First-principles data

Within optB88-vdW//r2SCAN+rVV10, bis(ethylcyclopentadienyl)ruthenium adsorbed on a full inhibitor layer of pivalic acid (bound by tBuCOOH + OH* → C5H9O2* + H2O; 0.7 per nm²) on methylated amorphous SiO2 (a model of SiOCH), with 2.8 Si-CH3 and 1.4 OH per nm² (1.45 nm² cell) (remark: not checked against measurements; one patch of a glass that a learned potential made; the slab may have a lower form) is found to have a molecular adsorption energy (negative if bound) of -0.99 eV.

The reaction [C2H3O2]* + RuCpEt(CO)2 → [C2H3O2]Ru(C5H5)Et(CO)* + CO (RuCpEt(CO)2 = dicarbonyl(cyclopentadienyl)(ethyl)ruthenium) at a full inhibitor layer of acetic acid (bound by AcOH → C2H3O2* + ½ H2; 7.6 per nm²) on bare (0001) face of ruthenium (1.57 nm² supercell) was studied in rev-vdW-DF2//r2SCAN+rVV10 (remark: not checked against measurements; a higher saddle may lie on the way; an unconfirmed saddle), where its apparent barrier (transition state vs. separated reactants) equals 2.72 eV and its energy barrier with respect to the adsorbed state equals 3.12 eV.

Within ωB97X-D3(BJ), gaseous Al(O)H⁺ (doublet, cation of: hydridooxoaluminium) is found to have a harmonic wavenumber of normal mode 1 of 4 in order of increasing frequency of 381 cm^-1, a harmonic wavenumber of normal mode 2 of 4 in order of increasing frequency of 392 cm^-1, a harmonic wavenumber of normal mode 3 of 4 in order of increasing frequency of 878 cm^-1 and a harmonic wavenumber of normal mode 4 of 4 in order of increasing frequency of 2112 cm^-1.

Within r²SCAN, O-vacancy-assisted migration of O-site S in ferroelectric orthorhombic HfO2 (path: the lowest for long-range travel along one line, charge +2) (remark: a rival form or path lies close; not checked against measurements) is found to have a ΔVm (> 0 if the migration barrier rises under compression) of 5.0 Å^3, a biaxial strain sensitivity of the activation energy for migration, (001) plane, tension positive of -199 meV/% and a strain derivative of the migration barrier for uniaxial stress along [100] (tensile strain positive) of -93 meV/%.

Within LAK with a full core hole on r2SCAN geometries, an O atom (neighbours In at 2.04 Å (which has 5 O), In at 2.07 Å (5 O), In at 2.16 Å (5 O); 2.89 Å from the defect) at an O vacancy (charge 0; the missing O was bonded to 4 In; nearest metals In at 1.6 Å, In at 2.1 Å, In at 2.1 Å and In at 2.7 Å) in non-crystalline In2O3 (1 eV broadening applied, energy calibrant: measured ZnO peak) (remark: such values missed their lab check; a learned potential made the glass; it may ionize in a larger cell) is found to have a leading-edge position of the O K-edge XAS at σ_abs = 0.25 Mb of 530.98 eV, a center of mass of the O K-edge XAS spectrum between 528 and 548 eV of 538.24 eV, an O K-edge NEXAFS peak position (1st of 3) of 532.8 eV, an energy of the 2nd of 3 peaks in the O K-edge XANES of 537.2 eV and an O K-edge XANES peak position (peak 3 of 3) of 544.1 eV.

P42/nmc tetragonal Hf0.5Zr0.5O2, Gd on 12.5% of cation sites, compensating O vacancies on 3.12% of O sites (on a (001) polar-phase template at -2% epitaxial strain, in its own energetically favored orientation, one Hf14Zr14Gd4O62 quasirandom configuration) was studied in r²SCAN (remark: the same calculation in r2SCAN+rVV10 missed its lab check; the tetragonal cell is distorted, and is tetragonal only on average; nearer to cubic than to tetragonal), where its average clamped static dielectric constant equals 27.8, its static εr normal to the film (constant strain, C4 axis along the film normal) equals 23.8, its smallest eigenvalue of the static εr tensor at zero strain change equals 23.0, its intermediate principal static κ at fixed strain equals 28.4 and its highest principal static k value at fixed strain equals 32.0.

the decomposition CH3C(O)CHC(CH2)O* → CH3C(O)CHCCH2* + O* over Si-terminated IrSi(011), indexed with b < a < c was studied in r2SCAN+rVV10//rev-vdW-DF2 (remark: not checked against measurements), where its ΔE_rxn (species adsorbed separately) equals 1.21 eV.

an isolated pair of neutral Na and Hg atoms (lowest electronic state found, spin-unrestricted) was studied in scalar-relativistic r2SCAN, where its net number of unpaired electrons at 2 Å equals 1, its net number of unpaired electrons at 2.2 Å equals 1, its net number of unpaired electrons at 2.4 Å equals 1, its net number of unpaired electrons at 2.6 Å equals 1, its net number of unpaired electrons at 2.8 Å equals 1 and its net number of unpaired electrons at 3 Å equals 1.